{"compound": "monoclinic Sn3Se4", "space_group": "No. 12", "method": "HSE06", "theoretical band-gap energy [eV]": 0.00}
{"compound": "tetragonal Cs2AgBiCl6", "space_group": "No. 87", "method": "PBEsol", "bulk modulus B [GPa]": 29}